## ZnLaPtAu [R3m]
DFT (LDA) results
remark: doubtful: it includes the strain energy of another functional's geometry
formation energy: -0.73 eV atom⁻¹